Simulation summary

When chlorine displaced off-center from the rhodium lattice site in rhodium silicide (RhSi) in Pnma is calculated with PBEsol + defect scattering theory (remark: not checked against measurements; only the initial slope, as a whole at.% may add far less; may not be converged with the cell's size; may depend on the cell's size), the Δρ_0,avg/c in the dilute limit is 240 μΩ cm per at.%.
We ran r2SCAN + defect scattering theory on a substitutional Au dopant in molybdenum in Im-3m and found that its residual resistivity per atomic percent in the dilute limit is 7.06 μΩ cm per at.%.